compound & system & method & remark & result \\
\hline
gas-phase ion-pair formation e⁻ + Pt(NH2)(acac) → Pt(NH2)⁺ + acac⁻ + e⁻ & acac: acetylacetonato & PBE0-D3(BJ)//ωB97X-D3(BJ) & not checked against measurements & thermodynamic threshold (T = 0 K) 9.22 eV \\
Si3N4 on the polar faces of Al0.25Ga0.75N & N atom (bonded to 4 Si at 1.73 to 1.97 Å; 3.0 Å from the defect's centre; 4.1 Å into the amorphous Si3N4 from the interface at the N face (000-1) of Al0.25Ga0.75N) at interstitial H (charge -1; 5.4 Å into the amorphous Si3N4 from the interface at the N face (000-1) of Al0.25Ga0.75N) in a stack & PBEsol ΔSCF on HSE06 geometries & atoms' shifts narrowly missed their lab check; one small model of the interface; includes a wider rearrangement of the stack; includes this model's interface dipole & N 1s CLS vs. the mean BE in the defect-free Al$_{0.25}$Ga$_{0.75}$N interior 0.97 eV; initial-state part of ΔE$_{B}$(N 1s) w.r.t. the mean E$_{B}$ of interior sites in Al$_{0.25}$Ga$_{0.75}$N with the defect absent 0.34 eV; core-hole relaxation part of the N 1s chemical shift with respect to the mean line inside the defect-free Al$_{0.25}$Ga$_{0.75}$N 0.63 eV \\
gas-phase silylation reaction RuF5 + Si2Cl6 → Ru(SiCl3)F4 + SiCl3F & - & PBE0-D3(BJ) on a saddle from the learned potential OrbMol-v2 & not checked against measurements; DFT didn't confirm this saddle & transition-state electronic energy relative to the separated reactants (quartet path, step 1 of 2) -13.2 kJ/mol; transition-state electronic energy relative to the separated reactants (quartet path, step 2 of 2) -84.4 kJ/mol \\
Si$_{0.5}$Ge$_{0.5}$(100) dimer row with OH on Si and H on Ge in every dimer, alternating side to side & band of the Si-O stretch of OH bonded to Si (mixed with the bend of OH bonded to Si; motion of the slab's own bonds; the higher in wavenumber of 2 such; one mode per cell) at the reacting site before the step O-H* + Hf(NMe2)4 → O-Hf(NMe2)3* + HNMe2, simulation cell of 1.2 nm² & PBEsol & not checked against measurements; one random arrangement of the alloy; rough, from few k-points & absolute IR intensity A per cell (E ∥ surface, both directions summed) 4.4 km/mol \\